Calculated properties

At the r2SCAN level, Mo3Ga8 [C2/m, no. 12] shows a mean Bader charge (Mo) of 0.09 e and a mean Bader charge (Ga) of -0.03 e.
According to r2SCAN, La5Fe2Al3 [Cmcm, no. 63] has a mean Bader charge (La) of 0.91 e, a mean Bader charge (Fe) of -1.41 e and a mean Bader charge (Al) of -0.57 e.
At the r2SCAN level, CaZr2F10 [C2/c, no. 15] shows a mean Bader charge (Ca) of 1.74 e, a mean Bader charge (Zr) of 2.90 e and a mean Bader charge (F) of -0.75 e.
According to r²SCAN+rVV10, Tl2Ba2USe6 [C2/m, no. 12] has a mean Bader charge (Tl) of 0.54 e, a mean Bader charge (Ba) of 1.45 e, a mean Bader charge (U) of 1.98 e and a mean Bader charge (Se) of -0.99 e.
At the r2SCAN level, Sr2P7Br [P2_13, no. 198] shows a mean Bader charge (Sr) of 1.55 e, a mean Bader charge (P) of -0.33 e and a mean Bader charge (Br) of -0.79 e.
At the r2SCAN level, NaLuMo2O8 [I-4, no. 82] shows a mean Bader charge (Na) of 0.90 e, a mean Bader charge (Lu) of 2.32 e, a mean Bader charge (Mo) of 2.77 e and a mean Bader charge (O) of -1.10 e.
At the r2SCAN level, La2Cu4Ge3As [P4mm, no. 99] shows a mean Bader charge (La) of 1.54 e, a mean Bader charge (Cu) of -0.11 e, a mean Bader charge (Ge) of -0.57 e and a mean Bader charge (As) of -0.94 e.
According to r2SCAN, Ag2PO4 [I4/mmm, no. 139] has a mean Bader charge (Ag) of 0.88 e, a mean Bader charge (P) of 3.86 e and a mean Bader charge (O) of -1.40 e.
According to r2SCAN, LaSiBO5 [P3_1, no. 144] has a mean Bader charge (La) of 2.30 e, a mean Bader charge (Si) of 3.31 e, a mean Bader charge (B) of 2.44 e and a mean Bader charge (O) of -1.61 e.
According to r2SCAN, VCr5Ir6 [Immm, no. 71] has a mean Bader charge (V) of 1.31 e, a mean Bader charge (Cr) of 0.95 e and a mean Bader charge (Ir) of -1.01 e.
At the r2SCAN level, LaNiRhSbP [P4/nmm] shows a mean Bader charge (La) of 1.58 e, a mean Bader charge (Ni) of -0.29 e, a mean Bader charge (Rh) of -0.48 e, a mean Bader charge (Sb) of -0.40 e and a mean Bader charge (P) of -0.41 e.
At the r2SCAN level, Sc2Ni3IrSn4 [P-4m2, no. 115] shows a mean Bader charge (Sc) of 1.61 e, a mean Bader charge (Ni) of -0.63 e, a mean Bader charge (Ir) of -1.36 e and a mean Bader charge (Sn) of 0.01 e.